{"compound": "Co5PtCu", "space_group": "I4mm", "method": "HSE06", "remark": "doubtful: the cell isn't fully relaxed", "density of states within about 0.2 eV of the Fermi level [states/eV per atom]": 0.411, "spin polarisation near the Fermi level [%]": -44.79, "largest spin moment on one atom [μB]": 2.317}
{"compound": "In3NbP2Cl2", "space_group": "Fmm2", "method": "r2SCAN+rVV10", "density of states within about 0.2 eV of the Fermi level [states/eV per atom]": 0.098}
{"compound": "ZrTi3Co2Si2", "space_group": "Pm", "method": "LDA", "density of states within about 0.2 eV of the Fermi level [states/eV per atom]": 1.019}
{"compound": "Cr3Ni5", "space_group": "Cmmm", "method": "revTPSS", "remark": "doubtful", "density of states within about 0.2 eV of the Fermi level [states/eV per atom]": 1.275, "spin polarisation near the Fermi level [%]": 31.59, "largest spin moment on one atom [μB]": 2.025}
{"compound": "RbPrS2", "space_group": "R-3m", "system": "+1.5% biaxial strain in (0001), no Poisson relaxation", "method": "GGA-PBEsol", "density of states within about 0.2 eV of the Fermi level [states/eV per atom]": 2.162, "mean Fermi velocity [10⁵ m/s]": 0.400, "spin polarisation near the Fermi level [%]": 100, "largest spin moment on one atom [μB]": 1.914, "energy relative to the unstrained cell [meV/atom]": 3.953, "mean in-plane stress, positive in tension [GPa]": 1.428}
{"compound": "PtLi7", "space_group": "Fm-3m", "system": "under biaxial strain of +2% in the (001) plane", "method": "LDA (VWN)", "remark": "doubtful: the k-mesh, or the interpolation on it, may be too coarse", "density of states within about 0.2 eV of the Fermi level [states/eV per atom]": 0.366}
{"compound": "Mo8Cr", "space_group": "I4/mmm", "method": "HSE06", "density of states within about 0.2 eV of the Fermi level [states/eV per atom]": 0.437}
{"compound": "PdPtNi4B2", "space_group": "Amm2", "method": "r2SCAN+rVV10", "density of states within about 0.2 eV of the Fermi level [states/eV per atom]": 0.629}
{"compound": "BaLaMn2S5", "space_group": "P4/mmm", "system": "4 GPa", "method": "GGA-PBEsol", "density of states within about 0.2 eV of the Fermi level [states/eV per atom]": 0.412, "spin polarisation near the Fermi level [%]": -28.82, "largest spin moment on one atom [μB]": 3.172, "magnetocrystalline anisotropy (positive for an easy axis) [meV/atom]": 0.005, "magnetocrystalline anisotropy per volume (positive for an easy axis) [MJ/m³]": 0.042, "orbital moment of the most magnetic element [μB]": 0.015}
{"compound": "Pt2CoAl3", "space_group": "P4/mmm", "method": "GGA-PBEsol", "density of states within about 0.2 eV of the Fermi level [states/eV per atom]": 0.538}
{"compound": "YFe2", "space_group": "Fd-3m", "method": "vdW-DF2", "density of states within about 0.2 eV of the Fermi level [states/eV per atom]": 1.132, "spin polarisation near the Fermi level [%]": -52.31, "largest spin moment on one atom [μB]": 2.157, "experiment": "ordered moment 1.77 μB (MgCu2 type, for Fe)"}
{"compound": "Sc3AsS", "space_group": "P21/m", "method": "r²SCAN", "density of states within about 0.2 eV of the Fermi level [states/eV per atom]": 0.544}